TiAl(101) on SiO₂(0001) (quartz type); r²SCAN+rVV10; spacing: 3.24 Å
CaLa2SnO (P4/mmm); r²SCAN+rVV10; shear modulus: 34.8 GPa; Young's modulus: 89.5 GPa; Poisson ratio: 0.29; hydrostatic bulk modulus: 70.1 GPa; universal anisotropy index: 0.70
B₂Co₅Nb₃ (No. 127); r²SCAN+SOC; orbital moments (spins along c, B): 0.001 μB; orbital moments (spins along a, B): -0.003 μB
film of trigonal IrGe₄(0001) on spinel ZnRh₂O₄(111); r²SCAN+rVV10; interface dipole: 0.46 eV